{"formula": "ordered Sn₀.₅Ge₀.₅Sb₂Te₄", "case": "freestanding sheet", "xc": "r2SCAN", "E_vac − E_CBM [eV]": 4.20}
{"formula": "(110) wurtzite-derived Mg₂SbN₃ surface", "sg": "Cmc2₁", "case": "15.4 Å film", "xc": "r2SCAN", "E_vac − E_CBM [eV]": 4.05}
{"formula": "(100) Ga₂BN₃ surface", "sg": "Imm2", "case": "7.4 Å film", "xc": "HSE12s", "E_vac − E_CBM [eV]": 3.09}
{"formula": "CaMg2S3", "sg": "Immm", "case": "(010) surface, 13.5 Å film", "xc": "r2SCAN", "E_vac − E_CBM [eV]": 1.71}
{"formula": "(010) ordered In₀.₂Ga₀.₈As surface", "sg": "Cm", "case": "8.1 Å film", "xc": "HSE06", "E_vac − E_CBM [eV]": 3.71}
{"formula": "(010) ordered Mg₀.₂Cd₀.₄Hg₀.₄Te surface", "sg": "Imm2", "case": "6.9 Å film", "xc": "PBEsol", "E_vac − E_CBM [eV]": 3.95}
{"formula": "(110) YTaN₂O surface", "sg": "Pmc2₁", "case": "12.5 Å film", "xc": "HSE06", "E_vac − E_CBM [eV]": 2.97}
{"formula": "(010) Si surface", "sg": "C2/m", "case": "7.7 Å film, hydrogen-capped", "xc": "PBEsol", "E_vac − E_CBM [eV]": 3.26}
{"formula": "In3Se2S2", "sg": "C2/m", "case": "(010) surface, 7.7 Å film", "xc": "r2SCAN+D3(BJ)-ATM", "E_vac − E_CBM [eV]": 3.84}
{"formula": "(110) ordered Hg₀.₅Zn₀.₅S₀.₅Se₀.₅ surface", "sg": "P222₁", "case": "16.3 Å film", "xc": "HISS", "E_vac − E_CBM [eV]": 4.32}
{"formula": "In4GaPAs4", "sg": "Cm", "case": "(010) surface, 4.2 Å film", "xc": "HISS", "E_vac − E_CBM [eV]": 3.39}
{"formula": "WSSe", "sg": "Pnnm", "case": "sheet, 1 layer", "xc": "HSE06+D3", "E_vac − E_CBM [eV]": 3.42}